Calculated properties

When a C atom (in C8H20HfN2; bonded to 2 H, N and C; one of 4 alike) of the adsorbed product of the step O-H* + O-Hf(NEt2)3* → (O)2Hf(NEt2)2* + HNEt2 (earlier: Hf(NEt2)4 binds at O-H and loses NEt2 as HNEt2) on amorphous SiO2 bearing 4.1 OH groups per square nanometer (surface concentration Γ = 0.69 nm⁻²) is calculated with r2SCAN on r2SCAN+rVV10 geometries (remark: one small patch, and a learned potential made the glass; the surface is metastable, as it has a lower form; the product may have lower forms), the Q_Bader of C (ground state) is 0.37 e, the QTAIM charge of C in the presence of the core hole, including the hole's charge is -0.74 e, the ΔN_Bader of the adsorbate (core-hole state minus ground state, overestimates charge transfer) is 0.07 and the range of initial-state C 1s core-level shifts among like atoms (max − min) is 0.50 eV.

When a C atom (in C9H24NO3Si, which has no bond to the surface; bonded to 2 H and 2 C) of reacted (3-aminopropyl)triethoxysilane (turned into C9H24NO3Si (with H from the slab, with no bond to the surface)) on Ru(0001), with a full layer of H in fcc hollows (coverage 0.63 per nm²) is calculated with r2SCAN on r2SCAN+rVV10 geometries (remark: other products may be lower), the Q_Bader of C (ground state) is 0.06 e.